Simulation summary

one ruthenium atom incorporated on the aluminum sublattice in the outermost plane of the aluminum-terminated (100) face of NiAl by RPBE on rescaled rev-vdW-DF2 geometries (remark: the same calculation in rev-vdW-DF2 missed its lab check on pure metals) => segregation energy E_seg with respect to the same type of site at a depth of 5.7 Å (negative if this site is favoured) -1.27 eV
ruthenium (Fm-3m), pulled along [100] under a steady isostatic pressure of 4 GPa, otherwise free to deform, stress and strain zeroed after pressurization by r2SCAN (remark: past the first instability in r2SCAN) => tensile stress (true) at 7.5% extension 25.4 GPa, tensile stress (true) at 10% extension 32.6 GPa, tensile stress (true) at 12.5% extension 39.2 GPa, tensile stress (true) at 15% extension 44.5 GPa, tensile stress (true) at 17.5% extension 48.4 GPa, tensile stress (true) at 20% extension 50.8 GPa
decomposition of surface-bound BF3 to surface-bound BF2 and fluorine adatom on Pt(111) by rev-vdW-DF2 => TS F···B distance (bond cleavage) 4.06 Å, ν_imag of the transition state (magnitude, slab frozen) 59 cm-1, net charge on the adsorbate at the saddle point (Bader partitioning) -0.40 e, E_ZPE(TS) − E_ZPE(IS) -0.07 eV
clean (001)-oriented monoclinic HfO2 surface, surface Hf atom (bonded to 5 O, and to N of the adsorbate; 0.8 Å below the adsorbate-free surface's top heavy atom) beside intact adsorbed HNMe2, coverage 0.95 × 10¹⁴ cm⁻² by HSE06 ΔSCF on r2SCAN+rVV10 geometries (remark: its lab check passed, but had no case like this; the surface is metastable, as it has a lower form; less sure for a transition metal in a compound) => EB(Hf 4f7/2) − EB(substrate Hf 4f7/2) 0.00 eV
α-cristobalite SiO2(101) with 4.9 single silanols per nm², band of the O-H stretch of weakly hydrogen-bonded OH bonded to Si (the higher in wavenumber of 2 such; one mode per cell) at the reacting site before the step O-Hf(C5H5)2Cl* + H2O → O-Hf(C5H5)2(OH)* + HCl (earlier: HfCp2Cl2 binds at O-H and loses Cl as HCl), 1.6 nm² cell by PBEsol (remark: such values missed their lab check in r2SCAN+rVV10) => harmonic vibrational frequency 3591 cm-1
initially clean W(110) surface with O at a coverage of 4.7 × 10¹⁴ cm⁻², recoil ejection of WO2 from the surface, WO2 with its shared ligands kicked outward normal to the surface, its W bonded to 10 surface W atoms and its O atoms making 4 bonds to surface W, W 1.15 Å under the uppermost atom, 0.85 nm², 0 K, one run at 14.04 eV recoil, fragment being the kicked atoms carrying any ligands that held on, minus any that split away by r2SCAN molecular dynamics => decelerating force on the departing fragment at 15.47 fs 7.92 eV/Å, decelerating force on the departing fragment at 34.3 fs 4.20 eV/Å, decelerating force on the departing fragment at 54.7 fs 1.39 eV/Å, decelerating force on the departing fragment at 75.7 fs 3.49 eV/Å, decelerating force on the departing fragment at 99.7 fs 5.98 eV/Å, decelerating force on the departing fragment at 137.82 fs -2.03 eV/Å
monoclinic zirconium dioxide (P21/c), Ca_Zr defect, charge -1, spin 1/2, about C1 symmetry, nucleus: O with 3 Zr at 2.04 to 2.18 Å, 2.75 Å from the atom with the most spin by HSE06 (remark: this charge is never the stable one) => integrated p spin density inside the atomic PAW sphere 0.047 electrons
decomposition of surface-bound RhCl(PF3)2 to surface-bound Rh(PF3)2 and Cl on Rh(211) with 11.2 coadsorbed B atoms per nm², in-plane cell area 1.78 nm² by RPBE//rev-vdW-DF2 (remark: the surface itself rearranges; only an estimate, as no saddle converged; the clean surface's value is doubtful) => transition-state destabilisation relative to the clean surface, both energies referenced to the gas (positive = less stable) 0.19 eV